Computed values

AgBO<sub>2</sub> (silver metaborate) (space group #15); hybrid DFT (HSE06); a-axis lattice constant 6.193 angstrom; unit-cell edge length b 8.546 angstrom; unit-cell edge length c 4.043 angstrom; theoretical density 4.979 g/cm3; average nearest-neighbor distance 1.650 angstrom; cell angle beta (conventional cell) 110.1 degrees